Calculated properties

At the RPBE on r2SCAN geometries level, vacancy-assisted Ge migration in nickel monoaluminide (NiAl) (Pm-3m, no. 221) (replacing nickel, with a nickel-site vacancy as its partner) (remark: not checked against measurements) shows a solute-vacancy binding energy (positive if they attract) of 0.12 eV.

According to r2SCAN with semicore states, an O atom (bonded to 2 In, 1 Ga and 1 Zn at 1.86 to 2.49 Å) in a-In–Ga–Zn–O with cation ratio In:Ga:Zn = 2:1:2 (quenched, defect-free, sample ID 3) (remark: such values missed their lab check; a learned potential made the glass) has a quadrupole coupling C_Q of ¹⁷O of 3.04 MHz.

At the r2SCAN+rVV10 level, (Lu, F) co-doped rutile TiO2 with 1 Lu replacing Ti and 1 F replacing O in 8 formula units (lowest-energy configuration found, zero stress, space group Imm2, ideal rutile axes a ≤ b) (remark: this method missed its lab check; undoped rutile TiO2 comes out much too soft) shows a soft-mode frequency along a of 164 cm-1, a soft-mode frequency along b of 164 cm-1, a soft-mode frequency along c of 124 cm-1, a soft-mode share of the ionic permittivity along a of 0.15, a soft-mode share of the ionic permittivity along b of 0.15 and a soft-mode share of the ionic permittivity along c of 0.11.

At the scalar-relativistic r2SCAN level, an isolated system of one neutral chromium atom and one neutral iron atom (lowest electronic state found, positive when Fe carries the partial positive charge) shows a dipole moment (1.8 Å apart) of -0.96 D and a dipole moment (2 Å apart) of -1.20 D.